Simulation summary

formula; symmetry; system; functional; remark; result
Nb4Hf; C2/m, no. 12; -; vdW-DF-cx; -; electronic density of states near the Fermi level (within about 0.2 eV) 1.417 states/eV per atom
NiPt4Mn4; I4/mmm, no. 139; -; DFT-PBEsol; not the ground state; formation energy -0.14 eV/atom
Y5Ge2O12; C2/m, no. 12; -3.6% uniaxial strain along [100]; DFT-PBEsol; -; "electronic density of states near the Fermi level (within about 0.4 eV) 0.675 states/eV per atom; elastic strain energy 11.08 meV per atom; σ (uniaxial, tension positive) -7.710 GPa"
Ti5Au; C2/m; -; DFT-HSE06; doubtful: it includes the strain energy of another functional's geometry; formation energy -0.08 eV/atom
AlZnTi; P63/mmc, no. 194; +2% uniaxial strain along [1-100], other dimensions held; DFT-PBEsol; -; "elastic strain energy 4.216 meV per atom; σ (uniaxial, tension positive) 4.346 GPa"
ZrSnSe2S2; P-4; +1.6% biaxial strain in the (110) plane; DFT-PBEsol; -; conduction-band effective mass 0.65 m_e
SnTaZrS6; Cm, no. 8; +0.5% biaxial strain in the (001) plane; r2SCAN+D3(BJ); -; "electronic density of states near the Fermi level (within about 0.2 eV) 0.256 states/eV per atom; elastic strain energy 0.252 meV per atom; mean biaxial stress (tension positive) 0.413 GPa"
NbHf3S8; R-3m, no. 166; -; HSE06+D3(BJ); -; electronic density of states near the Fermi level (within about 0.4 eV) 0.227 states/eV per atom
CoMoTi; Imm2, no. 44; on the lattice of WMoCo; DFT-PBEsol; -; "mean nearest-neighbour (NN) spacing 2.597 Å; average nearest-neighbor distance at the 11-coordinate Ti site 2.691 Å"
Sn5Ge6C; P3m1, no. 156; -; DFT-r2SCAN; -; volume 26.1 Å³/atom
Pd12WMg3; P4/mmm, no. 123; at 12 GPa; vdW-DF3-opt1; -; electronic density of states near the Fermi level (within about 0.4 eV) 0.696 states/eV per atom
Pb4SSe2Te; C2/m, no. 12; -1.5% biaxial strain in the (001) plane; rev-vdW-DF2; -; theoretical smallest valence-to-conduction band gap at the same k-point 0.326 eV
SiCoGe; Pnma, no. 62; +2% uniaxial strain along [010]; PET-OMat-S (machine-learned potential); -; "elastic strain energy 2.231 meV per atom; σ (uniaxial, tension positive) 2.256 GPa"
Cu5Pt3; I-4m2, no. 119; -; PET-OMat-S (machine-learned potential); -; volume 13.3 Å³/atom
In4AuNi2; R-3m, no. 166; -; SevenNet-0 (machine-learned potential); -; volume 20.0 Å³/atom
AuMgBa6; I4/mmm, no. 139; -; PET-OMat-S (machine-learned potential); -; "elastic stiffness c44 7.92 GPa; isotropic Poisson ratio (VRH) 0.234; speed of sound (longitudinal, polycrystalline) 2.221 km s⁻¹; transverse wave speed c_T in a polycrystalline solid 1.309 km s⁻¹; elastic-constant Debye temperature T_D 117.0 K"
ordered Hg0.75Zn0.25Se; Amm2, no. 38; +1.5% biaxial strain in the (100) plane; DFT-PBEsol; -; volume 27.6 Å³/atom
CuIr2Ti3; P-3m1, no. 164; -; r2SCAN+rVV10; -; electronic density of states near the Fermi level (within about 0.2 eV) 0.713 states/eV per atom
ordered In0.8Ga0.2Sb; I-4, no. 82; -; vdW-DF-C09; -; volume 34.0 Å³/atom
Ga7InTe2Se6; P3m1, no. 156; +0.8% biaxial strain in the (0001) plane; HSE06+D3; -; "theoretical smallest valence-to-conduction band gap at the same k-point 0.837 eV; elastic strain energy 0.953 meV per atom; mean biaxial stress (tension positive) 0.736 GPa"
CSe2; P42/mnm, no. 136; -; rVV10; -; "elastic stiffness c33 10.89 GPa; elastic stiffness c44 3.19 GPa; isotropic Poisson ratio (VRH) 0.380"
C2H4N4; P21/c, no. 14; at 0.5 GPa; r2SCAN+D3(BJ); without LO-TO splitting; top zone-centre optical mode 3345 cm-1
Sr2CaRuO6; I4/m; -; DFT (LDA); -; volume 12.9 Å³/atom
Pd5TiSi; P4/mmm, no. 123; -; DFT-HSE06; without LO-TO splitting; top zone-centre optical mode 363 cm-1
Ag3NO3Se; R3c, no. 161; -; DFT-r2SCAN; -; theoretical smallest valence-to-conduction band gap at the same k-point 1.000 eV
AgCuTi; P6/mmm, no. 191; -; EAM (force field); -; bulk modulus 113 GPa
TaRuPb2O6; P4/mmm, no. 123; at 10 GPa; DFT (LDA); doubtful: the smearing may have much effect on the result; "electronic density of states near the Fermi level (within about 0.2 eV) 0.441 states/eV per atom; largest atomic spin magnetic moment 0.000 μ_B"
TeSO4; C2/c, no. 15; at 2 GPa; HSE06+BSE; -; "E_B of the lowest-lying direct exciton 1.925 eV; lowest bright exciton energy 2.109 eV"
FeTi2Ga2; P4/mbm; -; DFT-r2SCAN; -; formation energy -0.35 eV/atom
L12 Ir3Zr; -; at 2 GPa; DFT-PBEsol; -; bulk modulus 310 GPa
double perovskite TaAlSr2O6; -; -; DFT-PBEsol; -; ΔE relative to P4/mmm (form 1) -45.46 meV per atom
PCl2; P-1; -; vdW-DF-C09; -; bulk modulus 15 GPa